Si(111) with a full monolayer of OH in on-top sites, adsorbed product of the step O-H* + SiMe3(NMe2) → O-SiMe3* + HNMe2, coverage 0.87 × 10¹⁴ cm⁻²
functional: r2SCAN on r2SCAN+rVV10 geometries
remark: an idealized termination; the product may have lower forms
adsorbate-induced VL shift vs. the surface before adsorption: -0.07 eV

hydroxylated monoclinic HfO2(-111), with 2.3 terminal OH and 2.3 bridging OH per nm², intact adsorbed SiMe3Cl, coverage 0.76 per nm²
functional: r2SCAN on r2SCAN+rVV10 geometries
remark: at best metastable, as a reacted form is lower
adsorbate-induced VL shift vs. the surface before adsorption: -0.67 eV